{"compound": "As1 S3 Si1", "space_group": "C2/m", "method": "DFT-HSE06", "ε_∞": 6.96, "real part of the refractive index": 2.64, "optical birefringence": 0.873, "below-gap reflectance": 0.203, "electronic polarizability [Å³ per formula unit]": 17.7}
{"compound": "ZnTiSiO5", "space_group": "Cc", "method": "DFT-HSE06", "ε_∞": 3.59, "real part of the refractive index": 1.89, "optical birefringence": 0.070, "below-gap reflectance": 0.095, "electronic polarizability [Å³ per formula unit]": 10.4}
{"compound": "Ag1 F5 Pt1", "space_group": "C2/c", "method": "DFT-r2SCAN", "ε_∞": 3.92, "ionic dielectric constant": 1.71, "real part of the refractive index": 1.98, "optical birefringence": 0.258, "below-gap reflectance": 0.108, "electronic polarizability [Å³ per formula unit]": 12.9}
{"compound": "BiGaO3", "space_group": "R3c", "method": "DFT-HSE06", "ε_∞": 5.25, "real part of the refractive index": 2.29, "optical birefringence": 0.053, "below-gap reflectance": 0.154, "electronic polarizability [Å³ per formula unit]": 8.48}
{"compound": "Li4NpO5", "space_group": "I4/m", "method": "r2SCAN and HSE06", "ε_∞": 3.80, "ionic dielectric constant": 10.9, "real part of the refractive index": 1.95, "optical birefringence": 0.021, "below-gap reflectance": 0.104, "electronic polarizability [Å³ per formula unit]": 11.3}
{"compound": "Mg1 S4 Sb2", "space_group": "C2/m", "method": "r2SCAN and r2SCAN+rVV10", "ε_∞": 6.54, "ionic dielectric constant": 10.8, "real part of the refractive index": 2.56, "optical birefringence": 0.656, "below-gap reflectance": 0.192, "electronic polarizability [Å³ per formula unit]": 28.0}
{"compound": "Al1 B1 Ba1 O4", "space_group": "Cm", "method": "DFT-r2SCAN", "ε_∞": 2.85, "ionic dielectric constant": 6.78, "real part of the refractive index": 1.69, "optical birefringence": 0.026, "below-gap reflectance": 0.066, "electronic polarizability [Å³ per formula unit]": 8.65}
{"compound": "h-YInO3", "method": "DFT-r2SCAN", "ε_∞": 4.05, "ionic dielectric constant": 8.58, "real part of the refractive index": 2.01, "optical birefringence": 0.029, "below-gap reflectance": 0.113, "electronic polarizability [Å³ per formula unit]": 8.43}
{"compound": "Se4 V1", "space_group": "C2/c", "method": "r2SCAN+rVV10 and HSE06", "ε_∞": 7.89, "ionic dielectric constant": 0.33, "real part of the refractive index": 2.81, "optical birefringence": 0.656, "below-gap reflectance": 0.226, "electronic polarizability [Å³ per formula unit]": 20.3}
{"compound": "Ag3SeO3F3", "space_group": "R3", "method": "DFT-HSE06", "ε_∞": 4.58, "real part of the refractive index": 2.14, "optical birefringence": 0.077, "below-gap reflectance": 0.132, "electronic polarizability [Å³ per formula unit]": 17.2}
{"compound": "Ba3 Ge6 N2 O12", "space_group": "P-3", "method": "DFT-HSE06", "ε_∞": 3.19, "real part of the refractive index": 1.78, "optical birefringence": 0.007, "below-gap reflectance": 0.079, "electronic polarizability [Å³ per formula unit]": 35.0}
{"compound": "Nd2 O5 Ti1", "space_group": "Pnma", "method": "DFT-r2SCAN", "ε_∞": 4.21, "ionic dielectric constant": 12.8, "real part of the refractive index": 2.05, "optical birefringence": 0.040, "below-gap reflectance": 0.119, "electronic polarizability [Å³ per formula unit]": 14.6}
{"compound": "F7 P1 Sn1", "space_group": "P1", "method": "r2SCAN and r2SCAN+rVV10", "ε_∞": 2.51, "ionic dielectric constant": 11.8, "real part of the refractive index": 1.58, "optical birefringence": 0.017, "below-gap reflectance": 0.051, "electronic polarizability [Å³ per formula unit]": 8.85}
{"compound": "γ-CuBr", "space_group": "F-43m", "method": "DFT-r2SCAN", "ε_∞": 5.08, "ionic dielectric constant": 2.19, "real part of the refractive index": 2.25, "optical birefringence": 0.000, "below-gap reflectance": 0.149, "electronic polarizability [Å³ per formula unit]": 6.22, "observed": "electronic permittivity 4.4, refractive index 2.12 (printed as n_e)"}
{"compound": "β-Be(OH)2", "method": "DFT-r2SCAN", "ε_∞": 2.41, "ionic dielectric constant": 2.20, "real part of the refractive index": 1.55, "optical birefringence": 0.011, "below-gap reflectance": 0.047, "electronic polarizability [Å³ per formula unit]": 2.77, "observed": "refractive index 1.544 (behoite (β), mean or single listed index)"}
{"compound": "MgMn2S4", "space_group": "P2/m", "method": "r2SCAN and HSE06", "ε_∞": 9.48, "ionic dielectric constant": 23.8, "real part of the refractive index": 3.08, "optical birefringence": 0.841, "below-gap reflectance": 0.260, "electronic polarizability [Å³ per formula unit]": 23.0}
{"compound": "Pb2TmSbO6", "space_group": "R-3", "method": "DFT-HSE06", "ε_∞": 5.00, "real part of the refractive index": 2.24, "optical birefringence": 0.005, "below-gap reflectance": 0.146, "electronic polarizability [Å³ per formula unit]": 19.2}
{"compound": "Ba2 Er1 O6 Sb1", "space_group": "Fm-3m", "method": "DFT-r2SCAN", "ε_∞": 3.96, "ionic dielectric constant": 16.5, "real part of the refractive index": 1.99, "optical birefringence": 0.000, "below-gap reflectance": 0.110, "electronic polarizability [Å³ per formula unit]": 17.5}
{"compound": "CaLaFeMoO6", "space_group": "Pc", "method": "r2SCAN+U and HSE06", "ε_∞": 6.64, "ionic dielectric constant": 24.1, "real part of the refractive index": 2.58, "optical birefringence": 0.163, "below-gap reflectance": 0.194, "electronic polarizability [Å³ per formula unit]": 19.0}
{"compound": "Ba1 Be1 F1 O4 P1", "space_group": "Cc", "method": "DFT-r2SCAN", "ε_∞": 2.71, "ionic dielectric constant": 7.39, "real part of the refractive index": 1.65, "optical birefringence": 0.003, "below-gap reflectance": 0.059, "electronic polarizability [Å³ per formula unit]": 8.62, "observed": "Ba1 Be1 F1 O4 P1 (babefphite, I41/amd): refractive index 1.632 (at 589 nm, along c)"}
{"compound": "Cu2 In2 Mg1 S5", "space_group": "Cm", "method": "DFT-r2SCAN", "ε_∞": 7.35, "ionic dielectric constant": 2.86, "real part of the refractive index": 2.71, "optical birefringence": 0.059, "below-gap reflectance": 0.212, "electronic polarizability [Å³ per formula unit]": 34.9}
{"compound": "H1 O3 P1 Tl1", "space_group": "P21/c", "method": "DFT-r2SCAN", "ε_∞": 3.19, "ionic dielectric constant": 11.1, "real part of the refractive index": 1.79, "optical birefringence": 0.023, "below-gap reflectance": 0.080, "electronic polarizability [Å³ per formula unit]": 9.25}
{"compound": "K3 Se4 Ta1", "space_group": "Pnma", "method": "r2SCAN and r2SCAN+rVV10", "ε_∞": 3.99, "ionic dielectric constant": 4.00, "real part of the refractive index": 2.00, "optical birefringence": 0.044, "below-gap reflectance": 0.111, "electronic polarizability [Å³ per formula unit]": 30.4}
{"compound": "Ca3Al3NbSi2O14", "space_group": "P321", "method": "DFT-HSE06", "ε_∞": 3.05, "real part of the refractive index": 1.75, "optical birefringence": 0.046, "below-gap reflectance": 0.074, "electronic polarizability [Å³ per formula unit]": 26.4}